Simulation summary

[PBEsol] Al3CuPtTi (Pmm2, No. 25): speed of sound (longitudinal, polycrystalline) = 5.443 km s⁻¹, isotropic aggregate VS = 2.816 km s⁻¹, elastic Debye temperature θD = 367.0 K
[PET-OMat-S (machine-learned potential)] HfRuCoAl (F-43m): speed of sound (longitudinal, polycrystalline) = 5.450 km s⁻¹, isotropic aggregate VS = 2.997 km s⁻¹, elastic Debye temperature θD = 407.8 K
[PBEsol] CuLaNiY (Amm2, No. 38): speed of sound (longitudinal, polycrystalline) = 3.661 km s⁻¹, isotropic aggregate VS = 1.689 km s⁻¹, elastic Debye temperature θD = 204.0 K
[PBEsol] AuLa2Ni2 (Immm, No. 71): speed of sound (longitudinal, polycrystalline) = 3.330 km s⁻¹, isotropic aggregate VS = 1.247 km s⁻¹, elastic Debye temperature θD = 155.1 K
[PET-OMat-S (machine-learned potential)] InNi2Ta (Fm-3m, No. 225): speed of sound (longitudinal, polycrystalline) = 4.640 km s⁻¹, isotropic aggregate VS = 2.152 km s⁻¹, elastic Debye temperature θD = 294.6 K
[r²SCAN] Sc3Zr3Ru3CuPt2 (Imm2): speed of sound (longitudinal, polycrystalline) = 4.947 km s⁻¹, isotropic aggregate VS = 2.335 km s⁻¹, elastic Debye temperature θD = 302.6 K
[r²SCAN] ordered Sr0.25Ca0.75Sb2 (Cm, No. 8): speed of sound (longitudinal, polycrystalline) = 3.421 km s⁻¹, isotropic aggregate VS = 1.965 km s⁻¹, elastic Debye temperature θD = 208.5 K
[MACE-MPA-0 (machine-learned potential)] Nb6GaBi (Pm-3): speed of sound (longitudinal, polycrystalline) = 5.351 km s⁻¹, isotropic aggregate VS = 3.057 km s⁻¹, elastic Debye temperature θD = 382.1 K
[SevenNet-l3i5 (machine-learned potential)] NiAg7 (Fm-3m): speed of sound (longitudinal, polycrystalline) = 3.967 km s⁻¹, isotropic aggregate VS = 1.794 km s⁻¹, elastic Debye temperature θD = 233.5 K
[PBEsol] NiPd2Pt3Sb6 (R-3): speed of sound (longitudinal, polycrystalline) = 4.016 km s⁻¹, isotropic aggregate VS = 1.790 km s⁻¹, elastic Debye temperature θD = 222.0 K
[HSE12s] Cr3MoRu2 (R-3m, No. 166): speed of sound (longitudinal, polycrystalline) = 6.848 km s⁻¹, isotropic aggregate VS = 3.574 km s⁻¹, elastic Debye temperature θD = 511.5 K
[PBEsol] Au2CuGeLa4 (Pmm2, No. 25): speed of sound (longitudinal, polycrystalline) = 3.134 km s⁻¹, isotropic aggregate VS = 1.319 km s⁻¹, elastic Debye temperature θD = 150.1 K
[r²SCAN] AsCo5 (Cmmm, No. 65) (remark: doubtful: it relaxed to a cell whose proportions differ from the given one's by over 8%): speed of sound (longitudinal, polycrystalline) = 4.761 km s⁻¹, isotropic aggregate VS = 2.480 km s⁻¹, elastic Debye temperature θD = 366.5 K
[PBEsol] Mg3Sr (Fm-3m): speed of sound (longitudinal, polycrystalline) = 4.448 km s⁻¹, isotropic aggregate VS = 2.462 km s⁻¹, elastic Debye temperature θD = 270.4 K
[PBEsol] ordered Sr0.25Ca0.75Te0.75S0.25 (Amm2, No. 38): speed of sound (longitudinal, polycrystalline) = 4.282 km s⁻¹, isotropic aggregate VS = 2.506 km s⁻¹, elastic Debye temperature θD = 266.2 K
[HSE06] Ag3AsSe4 (P-43m, No. 215): speed of sound (longitudinal, polycrystalline) = 3.259 km s⁻¹, isotropic aggregate VS = 1.429 km s⁻¹, elastic Debye temperature θD = 161.0 K